r2SCAN gives Sc$_2$NiSi$_2$ (space group C2/m, No. 12) a density of 4.22 g/cm³, an energy above competing phases of 3 meV/atom, a cohesive energy of 5.30 eV/atom and a states at Fermi level of 0.42 per eV per atom.
r2SCAN gives TaWCN (space group Pmm2) a formation energy of -0.72 eV/atom.
HSE06 predicts that AgScS$_2$ (space group R-3m, No. 166) has a theoretical band gap of 2.46 eV.
r2SCAN gives YPaPt$_2$ (space group Pmma, No. 51) a formation energy of -1.18 eV/atom.